Calculated properties

When Y4ZrSi3 (P-31m) is calculated with DFT-r2SCAN, the first-neighbor distance r(Y–Si) is 2.91 Å and the first-neighbor distance r(Zr–Si) is 2.91 Å. We ran DFT-r2SCAN on Hf9Re4Fe (P63/mmc) and found that its first-neighbor distance r(Hf–Fe) is 2.54 Å, its Re–Re nearest-neighbor distance is 2.66 Å and its first-neighbor distance r(Hf–Re) is 2.87 Å. We ran DFT-r2SCAN on Rb3MgHg2F9 (P-3m1) and found that its first-neighbor distance r(Mg–F) is 1.99 Å, its first-neighbor distance r(Hg–F) is 2.28 Å and its first-neighbor distance r(Rb–F) is 3.05 Å. We ran r2SCAN+rVV10 on C12H8CuN4O2 (P21) and found that its first-neighbor distance r(C–H) is 1.08 Å, its N–N nearest-neighbor distance is 1.14 Å, its first-neighbor distance r(C–O) is 1.26 Å, its first-neighbor distance r(C–N) is 1.33 Å, its C–C nearest-neighbor distance is 1.38 Å and its first-neighbor distance r(Cu–O) is 1.95 Å. When YCo4In (F-43m) is calculated with DFT-r2SCAN, the Co–Co nearest-neighbor distance is 2.49 Å, the first-neighbor distance r(Co–In) is 2.94 Å and the first-neighbor distance r(Y–Co) is 2.94 Å. We ran DFT-r2SCAN on Ca2Rh3IrSn4 (P-4m2) and found that its first-neighbor distance r(Rh–Sn) is 2.59 Å, its first-neighbor distance r(Ir–Sn) is 2.62 Å and its first-neighbor distance r(Ca–Sn) is 3.36 Å. We ran DFT-r2SCAN on Ba4Cu11Te8S2 (Pm) and found that its first-neighbor distance r(Cu–S) is 2.39 Å, its Cu–Cu nearest-neighbor distance is 2.52 Å, its first-neighbor distance r(Cu–Te) is 2.60 Å and its first-neighbor distance r(Ba–S) is 3.10 Å. When Sc6In2N (Fm-3m) is calculated with DFT-r2SCAN, the first-neighbor distance r(Sc–N) is 2.21 Å and the first-neighbor distance r(Sc–In) is 3.18 Å. When HfZn3 (Cmcm) is calculated with DFT-r2SCAN, the Zn–Zn nearest-neighbor distance is 2.61 Å and the first-neighbor distance r(Hf–Zn) is 2.79 Å. We ran DFT-r2SCAN on Yb4Zr3O12 (P1) and found that its first-neighbor distance r(Zr–O) is 2.06 Å and its first-neighbor distance r(Yb–O) is 2.17 Å. When Na2Mg2AsP (P4mm) is calculated with DFT-r2SCAN, the first-neighbor distance r(Mg–P) is 2.61 Å, the first-neighbor distance r(Mg–As) is 2.66 Å, the first-neighbor distance r(Na–As) is 2.93 Å and the first-neighbor distance r(Na–P) is 2.93 Å. We ran DFT-r2SCAN on BaIrTeO6 (P312) and found that its first-neighbor distance r(Te–O) is 1.96 Å, its first-neighbor distance r(Ir–O) is 2.01 Å and its first-neighbor distance r(Ba–O) is 2.69 Å. We ran r2SCAN+rVV10 on C16H13Br2ClN2O3 (P21) and found that its first-neighbor distance r(C–Br) is 1.90 Å. When As10Te3 (R-3m) is calculated with r2SCAN+rVV10, the As–As nearest-neighbor distance is 2.55 Å and the first-neighbor distance r(As–Te) is 2.77 Å. When IrPd5Al6 (Immm) is calculated with DFT-r2SCAN, the first-neighbor distance r(Ir–Al) is 2.61 Å and the first-neighbor distance r(Pd–Al) is 2.62 Å. When AgAu2Zn3 (Cmmm) is calculated with DFT-r2SCAN, the first-neighbor distance r(Au–Zn) is 2.67 Å and the first-neighbor distance r(Ag–Zn) is 2.73 Å.